We ran B3LYP-D4/C-PCM on the first intermediate formed when aqueous H<sub>3</sub>PO<sub>4</sub> cleaves the Si-N bond of the silicon nitride model cluster SiF<sub>3</sub>-NH<sub>2</sub> (3 further explicit waters, etchant at 1 mol/L, associative path; at this point: adduct) and found that its angle between the new bond and the bond to the leaving group is 89 degrees.
We ran B3LYP-D4/C-PCM on the first-formed intermediate in the aqueous reaction of HF<sub>2</sub>⁻ with the AlN model cluster Al(OH)<sub>2</sub>(H<sub>2</sub>O)-NHAl(OH)<sub>2</sub>(H<sub>2</sub>O) that breaks the aluminum–nitrogen bond (3 further explicit waters, etchant at 1 mol/L, a path on which the metal first binds the new group; at this point: with the bond whole and a new group other than water on the metal) and found that its angle between the new bond and the bond to the leaving group is 91 degrees.